TlAsTe2 (R3m, rhombohedral), (11-20) surface, 4.2 Å slab by DFT (PBEsol) => electron affinity 3.62 eV